compound & space group & case & theory & remark & result \\
\hline
TiMoTe4 & P-6m2 & - & PBE & - & DOS within ~0.2 eV of EF 0.316 states/eV per atom \\
murdochite-type MnNi₆O₈ & - & [110] axis strained uniaxially by -1% & MACE-MPA-0 (machine-learned potential) & not the ground state & strain-induced change in total energy 0.765 meV atom⁻¹; uniaxial stress (+ tensile, − compressive) -2.407 GPa \\
AgCo & R-3m & - & PBE & - & mean atomic volume 14.7 Å3/atom \\
GaIn₂P₃ & Cm, No. 8 & under biaxial strain of -1.5% in the (001) plane, other dimensions fixed & GLLB-SC & - & directional harmonic mean hole mass ⟨1/mh*⟩⁻¹ 0.233 m₀ \\
Ge₂HfTi & P2₁/m, No. 11 & in the HfTiSi₂ lattice & PBE & - & DOS within ~0.2 eV of EF 0.249 states/eV per atom \\
Ag2InSn & P3m1 & +2% biaxial strain in the (0001) plane & PBEsol & - & perpendicular strain ε⊥ along the (0001) normal -1.694 % \\
LaYO3 & P3m1 & -2% uniaxial strain along [0001] & MACE-MPA-0 (machine-learned potential) & - & strain-induced change in total energy 1.835 meV atom⁻¹; uniaxial stress (+ tensile, − compressive) -1.909 GPa \\
Pt₃S₂Se₄ & - & ultrathin sheet & PBEsol & - & E_vac − E_VBM 5.88 eV \\
CNTa₂W₂ & P2/m, No. 10 & [100] axis strained uniaxially by -0.75% & r²SCAN & - & DOS within ~0.2 eV of EF 0.420 states/eV per atom; strain-induced change in total energy 0.644 meV atom⁻¹; uniaxial stress (+ tensile, − compressive) -2.084 GPa \\
Sb2AsPO10 & C2 & -2.25% uniaxial strain along [001] & PBE & - & directional harmonic mean hole mass ⟨1/mh*⟩⁻¹ 2.249 m₀; strain-induced change in total energy 5.152 meV atom⁻¹; uniaxial stress (+ tensile, − compressive) -5.112 GPa \\
InSSbTe₂ & - & ultrathin sheet & PBE & - & ΔEf -0.18 eV per atom \\
Co₃NiO₁₂Sr₆ & P1, No. 1 & - & r²SCAN & - & magnetic moment per atom 0.32 μ_B/atom \\